First-principles data

formula; space group; system; functional; elastic Debye temperature [K]; measured
LaZnGa; Ima2; -; PET-OMat-S (machine-learned potential); 266.9; -
AlBiO₃; P2₁/m, #11; -; GAM; 322.6; -
ordered Hg₀.₂₅Zn₀.₇₅Se; P4̄m2, #115; -; DFT (r2SCAN); 231.5; -
Ba₂Rh₂Zn; C2/c, #15; -; PET-MAD-S 1.6 (machine-learned potential); 178.2; -
NiY₂Zn; P4/mmm, #123; -; DFT (r2SCAN); 296.5; -
C₃HgMg₂N₆; C2/m, #12; -; DFT (PBEsol); 360.2; -
B₄InN₅; I4̄, #82; -; GFN1-xTB (tight binding); 969.7; -
PbTe; Cmcm; -; DFT-LDA; 165.3; PbTe (cubic, Fm-3m): Debye temperature = 125 K (single crystal)
AsGa₅S₃Sb₂; Pmm2, #25; -; DFT (PBEsol); 242.7; -
GaMnSi; Pnma, #62; -; DFT (PBEsol); 626.1; -
B₂CaSe₄; Cccm, #66; -; DFT (PBEsol); 305.5; -
InMg₂O₆V; R3, #146; -; DFT (PBEsol); 563.6; -
C₂CoSc; Amm2, #38; -; DFT (PBEsol); 688.3; -
CaGaMg₅Sn; C2/c, #15; -; DFT (PBEsol); 317.0; -
AsCs₂Mg₄Na₂Sb₃; I4mm, #107; -; DFT (PBEsol); 164.2; -
Ca₄NiS₆; R3̄c, #167; -; DFT (r2SCAN); 353.4; -
InPTeZn; R3m, #160; -; DFT (r2SCAN); 261.7; -
Co₇Mn; P4/mmm, #123; -; SevenNet-l3i5 (machine-learned potential); 468.7; -
BaNbP₂; R3̄m, #166; -; DFT (r2SCAN); 366.2; -
Ge₂H₆KRb; Pm, #6; -; hybrid DFT (HSE06); 200.9; -
YCoGe2; Cmcm; -; DFT (PBEsol); 315.5; -
AlBa₂Ir; R3m, #160; -; DFT (r2SCAN); 96.36; -
BaSi4O9; C2; on the lattice of PbSi4O9; hybrid DFT (HSE06); 525.0; -
Au₃GeLa₄; Pmm2, #25; -; DFT (PBEsol); 157.9; -